Calculated properties

InGa₂AlO₆ [Cm]; HSE06@PBE; theoretical band gap: 3.70 eV
Al₃PAs₂ [P3m1], +4.5% shear, axes [112̄0] and [0001]; HSE06+D3(BJ); theoretical band gap: 1.87 eV